Simulation summary

According to r2SCAN+rVV10, C4H8N2O3 [P21, monoclinic] has an average partial charge on carbon by Bader partitioning of 0.90 e, an average partial charge on hydrogen by Bader partitioning of 0.35 e, an average partial charge on oxygen by Bader partitioning of -1.28 e and an average partial charge on nitrogen by Bader partitioning of -1.27 e.
At the r2SCAN+U level, Ni2Te3O8 [C2/c, monoclinic] shows an effective mass mn* for electrons 39° away from the c axis of 1.8 mₑ, an electron effective mass along b of 2.7 mₑ and an effective electron mass at 39° to the a* axis of 3.9 mₑ.